Compound  Symmetry  Functional  μ_0M_s [T]  FM stabilisation energy against the most favourable competing order [meV per magnetic atom]
VO (vanadium(II) oxide)  Pmmn  r2SCAN+U  0.00  -329.4